{"formula": "Sr2NiGe", "sg": "R3m", "xc": "PBEsol", "B_0 [GPa]": 26}